Calculated properties

formula	system	functional	remark	result
PtSe2 monolayer on a polar CuGaP2Se6 monolayer	√3×√3 on 1×1 cells, rotated by 30°, the polar layer strained to fit, as the polar layer's dipole switches from away from PtSe2 to toward it	rev-vdW-DF2 with spin-orbit coupling	not checked against measurements	change in conduction band offset (PtSe2 CBM minus polar-layer CBM) -0.659 eV; variation of the average electric potential at the PtSe2 atomic positions, measured from the corresponding polar-layer average 0.445 V
SiH3(NiPr2) adsorbed on the clean m-HfO2(001) surface	coverage 0.95 per nm², reacted: split into SiC6H16N (on Hf and O) and H (on Hf), 1 Si-H bond opened	ωB97M-V//r2SCAN+rVV10	not checked against measurements; the surface is metastable, as it has a lower form; other products may be lower	reactive adsorption energy relative to the gas-phase molecule (negative = exothermic) -2.77 eV